DFT results

LaCO3F (P-62m) (strained +1.2% in shear between [0001] and [11-20]) was studied in PBEsol, where its strain energy per atom equals 0.198 meV atom⁻¹ and its τ equals 0.434 GPa.

FeCuC5N6O (I4mm) (under biaxial strain of +2.4% in the (001) plane, other dimensions fixed) was studied in SevenNet-l3i5+D3(BJ) (machine-learned potential), where its strain energy per atom equals 6.765 meV atom⁻¹ and its mean in-plane stress σ∥ (positive = tensile) equals 2.231 GPa.